Computed values

formula; space group; theory; enthalpy of formation [eV/atom]
Ag3Rb2FrP2; R-3m, no. 166; MS2; -0.29